Calculated properties

Within PBEsol + Landauer transport, Ni at the Σ9 (221)[1-10] symmetric tilt grain boundary in fcc Rh (substituting for Rh, 1.15 solute atoms per nm²) (remark: the same calculation in r2SCAN missed its lab check on pure metals' clean boundaries; what a magnetic solute adds depends strongly on the functional; the functionals differ on the solute's moment; may not be converged; its magnetic state is unsure) is found to have a specific resistance of the spin-up channel of 0.856 fΩ m² and a spin-down specific resistance of 0.856 fΩ m². Within ωB97M-V/C-PCM//B3LYP-D4, the aqueous cleavage of the Si-C bond of SiF3-C6H5 (a cluster model of a low-k film, as made or after a plasma) by HF2⁻ (3 further explicit waters, etchant at 1 mol/L, associative path) (remark: this method missed its lab check) is found to have an overall free-energy barrier ΔG‡ (25 °C, largest climb from the reactants or any earlier minimum) of 86.0 kJ mol⁻¹ and a log10 of the Eyring rate constant per bond (s⁻¹) at 25 °C and 1 M etchant of -2.3. Within transition-state theory on r2SCAN+rVV10, the reaction Si-H* + AlMe3 → Si-AlMe2* + CH4 (ligand exchange on a hydrogen-ended surface) on H/Si(110) at a coverage of one H on each first-layer Si (1.25 nm² surface cell) (remark: not checked against measurements) is found to have a lg(k/s⁻¹) for passage over the barrier from the adsorbed state at 300 °C of 3.5 and a lg(k/s⁻¹) for passage over the barrier from the adsorbed state at 400 °C of 4.9. the aqueous cleavage of the Si-O bond of Si(OH)2-O in the ring Si(OH)2O(SiH2O)2 (a cluster model of strained SiO2) by two HF (with 3 extra waters treated explicitly, 1 mol L⁻¹ preassembled etchant, via an associative path other than the lowest path identified) was studied in ωB97M-V/SMD//B3LYP-D4 (remark: this method missed its lab check), where its overall free-energy barrier ΔG‡ (25 °C, largest climb from the reactants or any earlier minimum) equals 59.2 kJ mol⁻¹.